DFT results

When Zr2PdSe2S2 [No. 6] is calculated with r2SCAN meta-GGA, the CBM effective mass is 0.75 m0.

We ran r2SCAN+D4 on ZnCuSeBr [No. 59] and found that its CBM effective mass is 0.19 m0.

When SrLiSb [No. 62] is calculated with r2SCAN meta-GGA, the CBM effective mass is 0.44 m0.

When HfGaS4Cl [No. 59] is calculated with r2SCAN+rVV10, the CBM effective mass is 0.55 m0.

When Sn2KBr5 [No. 140] is calculated with r2SCAN+rVV10, the CBM effective mass is 0.43 m0.

We ran r2SCAN meta-GGA on Ba2HfPoO6 [R-3] and found that its CBM effective mass is 0.60 m0.

When CaMg4O5 [R-3m] is calculated with r2SCAN meta-GGA, the CBM effective mass is 1.04 m0.

When RbSnBr3 [R3c] is calculated with r2SCAN+rVV10, the CBM effective mass is 0.89 m0.

We ran r2SCAN+D4 on LiI·H2O [No. 51] and found that its CBM effective mass is 0.47 m0.

We ran r2SCAN meta-GGA on TiBa2PoO6 [No. 225] and found that its CBM effective mass is 2.05 m0.

When LuLiO2 [No. 141] is calculated with r2SCAN meta-GGA, the CBM effective mass is 0.45 m0.

When Mg2PI [R-3m] is calculated with r2SCAN+rVV10, the CBM effective mass is 0.48 m0.

We ran r2SCAN+rVV10 on ordered CaMn2As1.5P0.5 [No. 164] and found that its CBM effective mass is 1.17 m0.

We ran r2SCAN+D4 on Ge2Te3I4 [No. 164] and found that its CBM effective mass is 0.19 m0.

We ran r2SCAN meta-GGA on YCuS2 [P212121] and found that its CBM effective mass is 0.63 m0.

We ran r2SCAN+D4 on AgNO3·H2O [No. 1] and found that its CBM effective mass is 1.08 m0.